Simulation summary

Q: What does DFT (LDA) give for a two-dimensional structure of TaVCSe2 [P3m1, trigonal] (2 layers) (remark: doubtful)?
A: The work function is 5.1 eV.

Task: estimate the DFT-PBEsol result for a neutral S vacancy (V_{S}) (site 8 of 8) in ordered Mg0.25Zn0.75S [P3m1, trigonal] (48-atom cell).
Answer: average outward displacement of the defect's nearest neighbors -0.171 Å and largest displacement of a host atom 0.705 Å